| crystal | space group | system | expt. | method | remark | result |
|---|---|---|---|---|---|---|
| Ac$_2$SeSBr$_2$ | P$\bar{4}$m2, tetragonal | - | - | PET-OMat-S (machine-learned potential) | - | lowest zone-center optical phonon frequency (negative if imaginary) 51.11 cm^-1 |
| MgZr$_2$C | P6$_3$/mmc, hexagonal | - | - | MACE-MPA-0 (machine-learned potential) | without LO-TO splitting | highest Γ-point phonon frequency 460 cm^-1 |
| Ca$_2$Rh$_3$Pd | R$\bar{3}$m, rhombohedral | - | - | HSE06 | without LO-TO splitting | highest Γ-point phonon frequency 257 cm^-1 |
| SrAu$_4$Ag | F$\bar{4}$3m, cubic | - | - | PBEsol | - | bulk modulus B$_0$ 109 GPa |
| Al5AsSb4 | R3m | - | - | PET-MAD-S 1.6 (machine-learned potential) | without LO-TO splitting | highest Γ-point phonon frequency 354 cm^-1 |
| delafossite YCuO$_2$ | R$\bar{3}$m, rhombohedral | shear strain of +1.5% between the [11$\bar{2}$0] and [1$\bar{1}$00] directions | unstrained YCuO2 (phase not stated): optical gap 3.5 eV | mBJ | - | calculated bandgap 2.7 eV |
| Ca2BiSbO6 | R-3 | - | - | PBEsol | - | one-third of the trace of the high-frequency dielectric tensor 4.993; n$_{avg}$ (long-wavelength limit, mean over directions) 2.234; birefringence n$_∥$ − n$_⊥$ relative to the optic axis -0.117 |
| Cd4Pb2SSe5 | P3m1 | - | - | PBE0+SOC | - | calculated bandgap 1.9 eV |
| ordered Ga$_{0.75}$Al$_{0.25}$P$_{0.5}$Sb$_{0.5}$ | P3m1, trigonal | -1% axial strain in the [11$\bar{2}$0] direction | - | PET-OMat-S (machine-learned potential) | - | E(ε) − E(0) 0.667 meV per atom; longitudinal stress in uniaxial tension (+) or compression (−) -0.850 GPa |
| LaMn$_2$Al$_2$C | P4/mmm, tetragonal | - | - | PBEsol | - | mean density of states in a window of roughly ±0.4 eV centred on E$_F$ 0.589 states/eV per atom; spin polarization P close to the Fermi level -16.06 %; highest spin moment of any atom 0.895 μ_B |
| RuRh | P$\bar{6}$m2, hexagonal | - | - | LDA | - | mean density of states in a window of roughly ±0.2 eV centred on E$_F$ 1.038 states/eV per atom; avg. Fermi velocity v$_F$ 4.833 10⁵ m/s |
| GaBNP | P3m1, trigonal | 2 GPa | - | MN12-SX | - | calculated bandgap 1.3 eV |
| LaYCu$_2$Si$_2$ | P$\bar{3}$m1, trigonal | - | - | vdW-DF2 | - | mean density of states in a window of roughly ±0.2 eV centred on E$_F$ 0.355 states/eV per atom |
| La$_3$ZnCd$_2$ | P4/mmm, tetragonal | - | - | PBEsol | - | second-order elastic constant C$_{33}$ 63.59 GPa; second-order elastic constant C$_{44}$ 37.16 GPa; direction-averaged Drude plasma frequency 3.617 eV; in-plane Drude plasma frequency 3.613 eV; c-axis Drude plasma frequency 3.624 eV; orientation-averaged ρλ product 16.49 10⁻¹⁶ Ω m² |
| Ba2Ir2Zn | Immm | - | - | r²SCAN+D3(BJ)-ATM | - | atomic volume 25 Å^3/atom |
| NaIrTe$_2$ | P$\bar{3}$m1, trigonal | - | - | PBEsol | - | bulk modulus B$_0$ 50 GPa |
| Sr3Fe2O5 | Immm | - | - | PBEsol | doubtful; without LO-TO splitting | highest Γ-point phonon frequency 585 cm^-1 |
| ordered Cs$_{0.5}$Rb$_{0.5}$Au | P4/mmm, tetragonal | - | - | PBEsol | - | formation enthalpy -0.1 eV per atom |
| SnSi$_5$ | I$\bar{4}$m2, tetragonal | +3.6% axial strain along [110] at fixed cross-section | - | r²SCANh | - | calculated smallest valence-to-conduction band gap at the same k-point 0.853 eV |
| Ga3AlSb4 | Amm2 | -1.2% uniaxial strain along [001] | - | HSE06 | without LO-TO splitting | highest Γ-point phonon frequency 328 cm^-1 |
| ordered In$_{0.75}$Al$_{0.25}$Sb$_{0.25}$As$_{0.75}$ | Amm2, orthorhombic | - | - | PBEsol | without LO-TO splitting | highest Γ-point phonon frequency 333 cm^-1 |
| SrLaAgSe$_3$ | Cmcm, orthorhombic | - | - | r²SCAN+D3(BJ)-ATM | - | average electron effective mass 0.94 m_0 |
| AgCu$_2$Sn | Amm2, orthorhombic | - | - | PET-OMat-S (machine-learned potential) | - | formation enthalpy 0.0 eV per atom |
| LaIn$_3$Cu$_4$O$_8$ | R$\bar{3}$m, rhombohedral | - | - | r2SCAN | - | atomic volume 15 Å^3/atom |